First-principles data

## Zr4Nb2C3N3 (No. 156)
TPSS results
average DOS within approximately ±0.4 eV of the Fermi level: 0.297 states/eV per atom

## ordered Sc0.8In0.2N (No. 87), -1.6% (100) biaxial strain
GGA-PBE results
remark: doubtful
energy difference ΔE with respect to the unstrained lattice: 7.967 meV per atom

## ZnCd5Te6 (No. 157), +1% (0001) biaxial strain
Stillinger-Weber (force field) results
energy difference ΔE with respect to the unstrained lattice: 1.700 meV per atom
mean in-plane stress σ∥ (positive = tensile): 0.816 GPa

## Fe2PtNi (No. 99), uniaxial [001] strain of +2%
MACE-MPA-0 (machine-learned potential) results
energy difference ΔE with respect to the unstrained lattice: 3.262 meV per atom
axial stress under uniaxial loading (tensile positive): 4.078 GPa

## MgZn5O6 (Cm), +1.6% biaxial strain in the (001) plane
SevenNet-l3i5 (machine-learned potential) results
volume: 12.5 Å3/atom

## In2GaAl3P6 (No. 8)
PBE0@PBE results
calculated bandgap energy: 2.83 eV

## Cd2HfSnO6 (No. 83)
GGA-PBE results
calculated bandgap energy: 1.09 eV

## Mn6AuGaC2 (No. 123)
r²SCAN results
total magnetic moment per atom: 1.85 μB per atom

## NaNdZr2O6 (No. 225), pressurized to 15 GPa
PET-OMat-S (machine-learned potential) results
volume: 13.0 Å3/atom

## h-BN, -1.2% (0001) biaxial strain
vdW-DF-cx results
remark: doubtful
orientationally averaged effective hole mass (harmonic average): 0.882 m₀

## MgHgCl2Br2 (No. 8)
PET-OMat-S+D3(BJ) (machine-learned potential) results
bulk modulus B0: 20 GPa

## Cd4Zn4STe7 (No. 8), +2% (100) biaxial strain
GGA-PBE results
maximum first-shell bond length around zinc: 2.762 Å
strain perpendicular to the (100) plane: -2.044 %

## PbCdS2O6 (No. 6), +0.75% (001) biaxial strain
GGA-PBEsol results
orientationally averaged effective hole mass (harmonic average): 1.570 m₀
energy difference ΔE with respect to the unstrained lattice: 0.265 meV per atom
mean in-plane stress σ∥ (positive = tensile): 0.656 GPa

## W2Mo2Te5SSe2 (No. 8)
HSE03 results
calculated bandgap energy: 1.01 eV

## V3Ge (No. 221)
GGA-PBEsol results
crystal density: 7.068 g/cm^3
mean distance to the closest neighbouring atom: 2.656 Å
a-axis length: 3.755 Å
mean bond length between the V site and its 12 nearest neighbours: 2.656 Å

## CaBrCl (P2/m), -1.2% biaxial strain in the (001) plane
HSE results
calculated lowest direct band-gap energy E_dir: 6.233 eV